Within r2SCAN-D4//rev-vdW-DF2, solid Os(C10H14)(acac)2 (C10H14 has SMILES CC1=CCC2C=CCC1C2) (molecular crystal, P21/c symmetry, primitive-cell Z = 4, hypothetical structure with the Ru analogue as template) (remark: the same calculation in rev-vdW-DF2 missed its lab check on differences between like compounds) is found to have a static-lattice sublimation energy of 120.6 kJ/mol, an enthalpy of sublimation at 298 K, estimated as the static sublimation energy minus 2RT of 115.6 kJ/mol and a van der Waals (D4) contribution to the static-lattice sublimation energy of 84.6 kJ/mol.
Within rev-vdW-DF2, the band of the symmetric Si-C stretch of CH3 bonded to Si (mixed with the symmetric Si-O stretch of O bonded to two Si; 4 modes per cell) on TMS-functionalized SiO2(101) (α-cristobalite, 2.4 OTMS and 2.4 OH per nm²) (cell area 1.6 nm²) (remark: not checked against measurements; one of several forms of this termination; less sure, as it couples to atoms that were held) is found to have an IR band intensity per simulation cell (electric field along the surface normal) of 15 km/mol.